Within DFT-PBEsol, a neutral Pt antisite on the Mo site (Pt(Mo)) (site 3 of 3) in AlMo5PtRu [Pmm2] (32-atom cell, from the pure elements) is found to have a formation energy of 0.84 eV.
Within r2SCAN+D3(BJ)-ATM, a neutral He interstitial in AlF3 [Pm-3m] (64-atom cell, Al-rich) is found to have a formation energy of 0.11 eV.
Within DFT-PBEsol, a neutral Al vacancy (site 4 of 4) in Ca3LaAl8 [R3m] (48-atom cell, from the pure elements) is found to have a formation energy of 1.52 eV.
A neutral Hf antisite on the Ti site (Hf(Ti)) (site 2 of 2) in HfN3Ti2 [P-1] (24-atom cell, from the pure elements) was studied in DFT-PBEsol, where its formation energy equals 0.25 eV.
A neutral N interstitial (N(i)) in Hf4N4Nb [I4/m] (36-atom cell, from the pure elements) was studied in vdW-DF3-opt1 (remark: doubtful: it includes the strain energy of another functional's geometry), where its formation energy equals -2.85 eV.
A neutral Ag monovacancy (V(Ag)) (6-fold site) in Ag5O6Pb2 [P-31m] (26-atom cell, from the pure elements) was studied in PET-MAD-S 1.6 (machine-learned potential), where its formation energy equals 0.51 eV.
A neutral interstitial C atom (C(i)) in FeGaZr4 [P4/mcc] (24-atom cell, from the pure elements) was studied in DFT-r2SCAN, where its formation energy equals -0.28 eV.
Within DFT-PBEsol, a neutral N monovacancy (V(N)) (site 6 of 6) in Al3GaN6Sc2 [P3m1] (48-atom cell, from the pure elements) is found to have a formation energy of 3.91 eV.
Within DFT-HSE06, a neutral F monovacancy (v(F)) in BaF6V2 [P-31m] (27-atom cell, from the pure elements) (remark: not the ground state; doubtful: it includes the strain energy of another functional's geometry) is found to have a formation energy of 6.12 eV.
Within DFT-r2SCAN, a neutral Ga vacancy (9-fold site) in La2ZnGa2 [C2/m] (30-atom cell, from the pure elements) is found to have a formation energy of 2.19 eV.
Within DFT-HSE06, a neutral Y interstitial (Y(i)) in InN2Y3 [P6_3/mmc] (36-atom cell, from the pure elements) (remark: doubtful: it includes the strain energy of another functional's geometry) is found to have a formation energy of 1.43 eV.
Within DFT-r2SCAN, a neutral F interstitial in Cd3S2Se [P63mc] (36-atom cell, from the pure elements) is found to have a formation energy of -1.52 eV.
Within DFT-r2SCAN, a neutral N monovacancy (V(N)) in C6CoCs2LiN6 [Fm-3m] (32-atom cell, from the pure elements) is found to have a formation energy of 4.89 eV.
A neutral Se antisite on the S site (Se(S)) (site 3 of 3) in AsGaS3Se [P1] (36-atom cell, from the pure elements) was studied in DFT-PBEsol, where its formation energy equals 0.15 eV.
A neutral Ga monovacancy (V(Ga)) (site 1 of 3) in Ga4Ir3PdY2 [P-4m2] (30-atom cell, from the pure elements) was studied in PET-OMat-S (machine-learned potential), where its formation energy equals 1.14 eV.
A neutral Y interstitial (Y(i)) in AlTe2Y6 [P-62m] (27-atom cell, from the pure elements) was studied in DFT-PBEsol, where its formation energy equals 2.44 eV.